DFT results

* Ba2BiAs in Cmcm, no. 63: r2SCAN+rVV10 computed energy gap including spin-orbit interaction 0.00 eV
* K2Au2P2Se6 in C2/m, no. 12: r2SCAN+rVV10 hydrostatic pressure coefficient of the energy gap -58.2 meV/GPa, computed derivative of the band gap with respect to ln V 1.42 eV, computed direct-gap volume deformation potential aV 0.16 eV, B 24.4 GPa